formula, system, method, remark, ¹¹⁵In NMR quadrupolar coupling parameter C_Q [MHz], quadrupole asymmetry parameter η
am-InGaZnO4, "In atom (bonded to 6 O; 3.24 Å from the defect) at interstitial H (charge -1; as a hydroxyl; nearest metals Zn at 2.3 Å, Ga at 2.5 Å, Zn at 2.8 Å, Ga at 2.9 Å and Ga at 3.2 Å)", r2SCAN, "such values missed their lab check, which had only other elements; a learned potential made the glass; it may ionize in a larger cell; metals trap two of the electrons, and in HSE06 such forms are almost never as stable as charge +1; includes a lasting rearrangement of the glass", 232, 0.32